[r²SCANh] BeWN2 [Pbca]: calculated minimum direct energy gap = 2.29 eV, ρ = 10.32 g/cm3
[PBE] V2Ga5 [P4/mbm]: total magnetic moment per atom = 0.00 μ_B/atom